- tetragonal Ag2MgSiSe4 (I-42m), conduction electrons: HSE06 + spin-orbit coupling thermopower at 900 K for a doping level of 1e+18 cm⁻³ -421 μV K⁻¹, thermopower at 900 K for a doping level of 1e+19 cm⁻³ -230 μV K⁻¹, thermopower at 900 K for a doping level of 1e+20 cm⁻³ -85 μV K⁻¹
- Li2B2O4(OH)4 (P21/c): r2SCAN+rVV10 formation energy from the elements -1.62 eV atom⁻¹
- UB4O8 (C2/c): r2SCAN+U cv at 298 K 0.412 kJ/(kg K)
- Mn2PdO6 (P-31m): r2SCAN+U+rVV10 vibrational Helmholtz free energy at 50 K 81 meV atom⁻¹, vibrational Helmholtz free energy at 100 K 80 meV atom⁻¹, vibrational Helmholtz free energy at 200 K 74 meV atom⁻¹, vibrational Helmholtz free energy at 298 K 63 meV atom⁻¹, vibrational Helmholtz free energy at 600 K -4 meV atom⁻¹, vibrational Helmholtz free energy at 1000 K -148 meV atom⁻¹